First-principles data

According to r2SCAN meta-GGA, an H atom (of a hydroxyl; nearest O at 0.967 and 2.32 Å; its O has In at 2.22 Å (which has 6 O), In at 2.24 Å (3 O), Zn at 2.24 Å (5 O)) at interstitial H (charge -1; as a hydroxyl; nearest metals Zn at 2.5 Å, In at 2.5 Å, In at 2.7 Å, Zn at 2.7 Å and Zn at 2.8 Å) in a-InGaZnO4 obtained at a quenching rate of 270 K ps⁻¹ (remark: such values missed their lab check, which had only other elements; a learned potential made the glass; the structure isn't a minimum in HSE06; it may ionize in a larger cell; metals trap two of the electrons, and in HSE06 such forms are almost never as stable as charge +1; includes a lasting rearrangement of the glass) has a ²H NMR quadrupolar coupling parameter C_Q of 0.297 MHz and an asymmetry parameter of the nuclear quadrupole interaction of 0.04.